compound & space group & system & method & remark & result \\
\hline
Cr₃Al₄ & I4/mmm & - & DFT (PBEsol) & - & D(E) averaged from about 0.4 eV below to about 0.4 eV above E_F 0.546 states/eV per atom; near-E_F spin polarization -8.99 %; maximum atom-resolved spin moment 1.844 μ_B \\
Sc₂Pd₅Au₅ & C2/m & - & TM & - & D(E) averaged from about 0.4 eV below to about 0.4 eV above E_F 0.325 states/eV per atom \\
Cs2IrCl4Br2 & I4/mmm & Bi substituting for Ir, 1 in 4 & DFT-LDA & - & D(E) averaged from about 0.4 eV below to about 0.4 eV above E_F 0.690 states/eV per atom; near-E_F spin polarization -15.43 %; total spin moment per cell 2.846 μ_B; maximum atom-resolved spin moment 0.522 μ_B \\
rhombohedral Ni₃C & - & point defect Si_C, 1 in every 8 substituted & SCAN+rVV10 & - & D(E) averaged from about 0.4 eV below to about 0.4 eV above E_F 0.574 states/eV per atom \\
TiTa₂Sb & P4₂/mmc & point defect Mg_Ti, 1 in every 8 substituted & DFT (PBEsol) & - & D(E) averaged from about 0.4 eV below to about 0.4 eV above E_F 0.896 states/eV per atom \\
Ti₆Al₂PN & C2/m & - & DFT-LDA & - & D(E) averaged from about 0.4 eV below to about 0.4 eV above E_F 0.730 states/eV per atom \\
Nb₃GaC₂ & P6₃/mmc & - & TM & - & D(E) averaged from about 0.4 eV below to about 0.4 eV above E_F 0.303 states/eV per atom \\
Ta2Pd & Fmmm & Nb substituting for Ta, 1 in 18 & r2SCAN meta-GGA & - & D(E) averaged from about 0.4 eV below to about 0.4 eV above E_F 0.745 states/eV per atom \\
GeTiTe₃ & - & ultrathin sheet & r²SCAN+D3(BJ) & doubtful: a missing or small moment may come from starting with too little spin, or none & D(E) averaged from about 0.4 eV below to about 0.4 eV above E_F 0.710 states/eV per atom \\
MnZn2N3 & Cmc21 & - & DFT (PBEsol) & not the ground state & D(E) averaged from about 0.4 eV below to about 0.4 eV above E_F 0.337 states/eV per atom; near-E_F spin polarization -20.84 %; maximum atom-resolved spin moment 1.381 μ_B \\
B2 CoAl & - & point defect B_Al, 3.12% B-doped & r2SCAN meta-GGA & doubtful: the k-mesh, or the interpolation on it, may be too coarse & D(E) averaged from about 0.4 eV below to about 0.4 eV above E_F 0.436 states/eV per atom \\
La₆SnBi & P4/mmm & neutral point defect Bi_La (next to 2 Bi, 8 La and 2 Sn), calculated in a cell of 32 atoms & DFT (PBEsol) & - & D(E) averaged from about 0.4 eV below to about 0.4 eV above E_F 1.161 states/eV per atom \\
BaCuO₂ & P3₁21 & neutral point defect Oᵢ, calculated in a cell of 36 atoms & r2SCAN meta-GGA & - & D(E) averaged from about 0.4 eV below to about 0.4 eV above E_F 0.410 states/eV per atom \\
CaCu₄In & F4̄3m & - & HSE12 & - & D(E) averaged from about 0.4 eV below to about 0.4 eV above E_F 0.287 states/eV per atom \\
Au₅Ag₂In₆Sb₂ & P1 & point defect Pb_In (site 4 of 6), 1 in every 12 substituted & r²SCAN+SOC & - & D(E) averaged from about 0.4 eV below to about 0.4 eV above E_F 0.316 states/eV per atom \\
Mg2ZrFeRh4 & P4/mmm & Li substituting for Mg (site 1 of 2), 1 in 8 & r²SCAN+rVV10 & - & D(E) averaged from about 0.4 eV below to about 0.4 eV above E_F 0.327 states/eV per atom; near-E_F spin polarization -0.87 %; total spin moment per cell 17.07 μ_B; maximum atom-resolved spin moment 3.483 μ_B \\